According to AM05, the point defect In_Sn in IrSn2 intermetallic in Fm-3m, #225 (1 in 16) has a DOS within ~0.4 eV of E_F of 0.454 states/eV per atom.
According to vdW-DF3-opt1, Pb substituting for Ag in ScAg4 in I4/m (25% Pb) (remark: doubtful: the average over energy may be far from the value at the Fermi level itself, and can even change the other way) has a DOS within ~0.4 eV of E_F of 0.439 states/eV per atom.
According to DFT-PBEsol, TiPtAu intermetallic in I4mm, #107 has a DOS within ~0.4 eV of E_F of 0.469 states/eV per atom.
According to DFT-PBEsol, Pb substituting for Al in Ac2VAlO6 in Fm-3m (1 in 4) (remark: doubtful: the cell isn't fully relaxed) has a DOS within ~0.4 eV of E_F of 0.349 states/eV per atom, a spin polarization near the Fermi level of 89.41 %, a net magnetic moment of the simulation cell (spin only) of 8.592 μB and a highest spin magnetic moment among all atomic sites of 1.793 μB.
At the DFT-PBEsol level, BaGaSnSb3 in P21/m shows a DOS within ~0.4 eV of E_F of 0.264 states/eV per atom.
At the r²SCAN+SOC level, Ca5Cu2In intermetallic in Fmmm, #69 shows a DOS within ~0.4 eV of E_F of 0.618 states/eV per atom.
At the DFT (r2SCAN) level, Te substituting for S (next to 2 Ag and 2 As) in Ag2AsS3 in Cm (1 in 15) shows a DOS within ~0.4 eV of E_F of 0.230 states/eV per atom.
According to r²SCAN+SOC, UFe8Al4 intermetallic in C2/m, #12 (remark: doubtful) has a DOS within ~0.4 eV of E_F of 0.748 states/eV per atom, a highest spin magnetic moment among all atomic sites of 2.443 μB and a max. abs. orbital moment on a single atom of 0.961 μB.
At the DFT-PBEsol level, FeIr3AgRh11 intermetallic in P4/mmm, #123 shows a DOS within ~0.4 eV of E_F of 1.214 states/eV per atom, a spin polarization near the Fermi level of -1.70 % and a highest spin magnetic moment among all atomic sites of 3.082 μB.
According to hybrid DFT (HSE06), the point defect Cu_Ni (site 2 of 7) in cobalt nickel germanide CoNi7Ge4 in Pm, #6 (1 in 14) has a DOS within ~0.4 eV of E_F of 0.283 states/eV per atom.
At the SOGGA level, Mg14ZrAl intermetallic in Amm2, #38 shows a DOS within ~0.4 eV of E_F of 0.473 states/eV per atom.
According to HISS, the scandium silicide Sc5Si6 in P2/m, #10 has a DOS within ~0.4 eV of E_F of 0.317 states/eV per atom.
At the BEEF-vdW level, Zr3Ni in Cmcm shows a DOS within ~0.4 eV of E_F of 1.117 states/eV per atom.
At the DFT-PBEsol level, Y5Rh2Sn intermetallic in Fmmm, #69 shows a DOS within ~0.4 eV of E_F of 0.945 states/eV per atom.
According to DFT (r2SCAN), a neutral Mg vacancy (site 1 of 2) in Mg3Pd12Ag in P4/mmm (32-atom cell) has a DOS within ~0.4 eV of E_F of 0.862 states/eV per atom.
At the MS-PBEl level, Ir3Rh3Pt2Al8 intermetallic in Fmm2, #42 shows a DOS within ~0.4 eV of E_F of 0.263 states/eV per atom.
According to SCAN+rVV10, the point defect P_Si (site 2 of 6) in GeSi3C3Sn in P3m1, #156 (16.7% P) has a DOS within ~0.4 eV of E_F of 0.137 states/eV per atom.
At the BEEF-vdW level, the point defect Al_Sn (site 4 of 5) in Sn5Ge4Si in C2, #5 (1 in 15) shows a DOS within ~0.4 eV of E_F of 0.155 states/eV per atom.
According to DFT (LDA), the indium gallium telluride In5Ga3Te8 in I4/mmm, #139 has a DOS within ~0.4 eV of E_F of 0.413 states/eV per atom.
At the hybrid DFT (HSE06) level, the point defect Sn_Ti in r-TiAl2 (1 in 8) shows a DOS within ~0.4 eV of E_F of 0.381 states/eV per atom.
According to DFT-PBEsol, the palladium rhodium selenide PdRh2Se4 in I4_1/amd, #141 has a DOS within ~0.4 eV of E_F of 0.502 states/eV per atom.
At the DFT (r2SCAN) level, TaMo3W2Al2 intermetallic in I4mm, #107 shows a DOS within ~0.4 eV of E_F of 0.838 states/eV per atom, an isotropic shear modulus μ (Hill approximation) of 68.55 GPa, a polycrystalline Young's modulus (Hill) of 186.3 GPa, a mixing energy relative to Ta2WAl and Mo2WAl in the P4/mmm structure of 25.62 meV atom⁻¹, a ν_VRH of 0.359 and a v_L (polycrystal) of 5.164 km s⁻¹.
According to r²SCAN+rVV10, perovskite KFeF3 (remark: doubtful: the run may have ended in a false, metastable or unconverged electronic or spin state) has a DOS within ~0.4 eV of E_F of 0.642 states/eV per atom.
According to HSE06+D3(BJ), the point defect Nb_Ta (next to 6 Se) in Ta2W2Se7Te in Pm, #6 (12.5% Nb) (remark: doubtful: the cells may differ in a second way, such as a distortion that only some of them made, so their differences needn't come from the stated change) has a DOS within ~0.4 eV of E_F of 0.284 states/eV per atom.
According to optB88-vdW, the neutral point defect V_Ca in SrCaGa4 intermetallic in F-43m, #216 (48-atom cell) (remark: doubtful) has a DOS within ~0.4 eV of E_F of 0.547 states/eV per atom.
According to DFT (r2SCAN), a neutral Sn vacancy in Pd8InSn2 in Immm (33-atom cell) has a DOS within ~0.4 eV of E_F of 0.396 states/eV per atom.
According to DFT (r2SCAN), the neutral point defect V_Co (site 1 of 2) in cobalt boride Co4B3 in C2/c, #15 (42-atom cell) has a DOS within ~0.4 eV of E_F of 0.604 states/eV per atom, a spin polarization near the Fermi level of -39.22 %, a net magnetic moment of the simulation cell (spin only) of 21.08 μB and a highest spin magnetic moment among all atomic sites of 1.251 μB.
According to HISS, a neutral N vacancy in Hf8C5N3 in R-3m (32-atom cell) has a DOS within ~0.4 eV of E_F of 0.172 states/eV per atom.
According to DFT (r2SCAN), the neutral point defect Au_Pt (site 1 of 3) in Pt5AuZn2 intermetallic in Pbam, #55 (32-atom cell) has a DOS within ~0.4 eV of E_F of 0.686 states/eV per atom.
At the hybrid DFT (HSE06) level, the point defect Au_Zr in AlB2-type ZrB2 (1 in 8) shows a DOS within ~0.4 eV of E_F of 0.131 states/eV per atom.
At the SCAN+rVV10 level, the point defect Cd_Nb in beta-Nb2C (1 in 18) shows a DOS within ~0.4 eV of E_F of 0.452 states/eV per atom.
According to vdW-DF, the sodium barium ruthenium oxide NaBa3Ru2O9 in P-3m1, #164 has a DOS within ~0.4 eV of E_F of 0.648 states/eV per atom.